Calculated properties

gadolinium- and germanium-doped Pca2_1 ZrO₂ with the two dopants on 12.5% and 6.25% of the cation sites respectively and 3.12% of the O sites vacant for charge compensation, stress-free, one quasi-random Zr26Gd4Ge2O62 cell by r²SCAN+rVV10 (remark: the polar phase is strongly distorted) => average Bader charge of Gd 2.22 e, average Bader charge of Zr 2.68 e, average Bader charge of Ge 2.47 e, average Bader charge of O -1.35 e
gadolinium- and cerium-doped Pca2_1 ZrO₂ with the two dopants on 6.25% and 3.12% of the cation sites respectively and 1.56% of the O sites vacant for charge compensation, stress-free, one quasi-random Zr29Gd2CeO63 cell by r²SCAN+rVV10 => average Bader charge of Gd 2.21 e, average Bader charge of Zr 2.69 e, average Bader charge of Ce 2.37 e, average Bader charge of O -1.34 e
antipolar Pbca phase of ZrO₂ with 3.12% of the cations replaced by Gd, another 3.12% by Ga and 1.56% of the O atoms removed for charge compensation, stress-free, one quasi-random Zr30GdGaO63 cell by r²SCAN+rVV10 => average Bader charge of Gd 2.21 e, average Bader charge of Zr 2.69 e, average Bader charge of Ga 2.00 e, average Bader charge of O -1.35 e
gadolinium-doped tetragonal Hf₀.₅Zr₀.₅O₂ (space group P42/nmc) with Gd on 6.25% of its cation sites and compensating vacancies on 1.56% of its O sites, clamped to the polar phase's (001) plane at +1% biaxial strain, in its own lowest orientation, one quasi-random Hf15Zr15Gd2O63 cell by r²SCAN+rVV10 (remark: the tetragonal cell is distorted, and is tetragonal only on average) => average Bader charge of Gd 2.22 e, average Bader charge of Hf 2.73 e, average Bader charge of Zr 2.69 e, average Bader charge of O -1.36 e
gadolinium- and germanium-doped Pca2_1 Hf₀.₅Zr₀.₅O₂ with the two dopants on 6.25% and 3.12% of the cation sites respectively and 1.56% of the O sites vacant for charge compensation, stress-free, one quasi-random Zr15Hf14Gd2GeO63 cell by r²SCAN+rVV10 => average Bader charge of Gd 2.21 e, average Bader charge of Hf 2.73 e, average Bader charge of Zr 2.69 e, average Bader charge of Ge 2.48 e, average Bader charge of O -1.35 e
(Gd,Ti):Hf₀.₅Zr₀.₅O₂, tetragonal P42/nmc, 12.5% Gd plus 6.25% Ti cation-site substitution with compensating vacancies on 3.12% of O sites, stress-free, one quasi-random Hf13Zr13Gd4Ti2O62 cell by r²SCAN+rVV10 (remark: the tetragonal cell is distorted, and is tetragonal only on average) => average Bader charge of Gd 2.21 e, average Bader charge of Hf 2.73 e, average Bader charge of Zr 2.69 e, average Bader charge of Ti 2.30 e, average Bader charge of O -1.35 e
Gd-doped polar orthorhombic ZrO₂ (Pca2₁) with Gd on 6.25% of cation sites and charge-compensating vacancies on 1.56% of O sites, (111) film at -2% biaxial strain, one quasi-random Zr30Gd2O63 cell by r²SCAN+rVV10 (remark: the polar phase is strongly distorted) => average Bader charge of Gd 2.22 e, average Bader charge of Zr 2.69 e, average Bader charge of O -1.35 e
gadolinium-doped tetragonal Hf₀.₅Zr₀.₅O₂ (space group P42/nmc) with Gd on 12.5% of its cation sites and compensating vacancies on 3.12% of its O sites, clamped to the polar phase's (111) plane at -2% biaxial strain, in its own lowest orientation, one quasi-random Hf14Zr14Gd4O62 cell by r²SCAN+rVV10 (remark: the tetragonal cell is distorted, and is tetragonal only on average; nearer to cubic than to tetragonal) => average Bader charge of Gd 2.21 e, average Bader charge of Hf 2.73 e, average Bader charge of Zr 2.69 e, average Bader charge of O -1.37 e
polar orthorhombic (Pca21) HfO2 with Gd on 6.25% of the cation sites and compensating vacancies on 1.56% of the O sites, (111) film at +3% biaxial strain, one quasi-random Hf30Gd2O63 cell by r²SCAN+rVV10 => average Bader charge of Gd 2.21 e, average Bader charge of Hf 2.73 e, average Bader charge of O -1.37 e
gadolinium-doped tetragonal ZrO₂ (space group P42/nmc) with Gd on 12.5% of its cation sites and compensating vacancies on 3.12% of its O sites, stress-free, one quasi-random Zr28Gd4O62 cell by r²SCAN+rVV10 => average Bader charge of Gd 2.22 e, average Bader charge of Zr 2.69 e, average Bader charge of O -1.36 e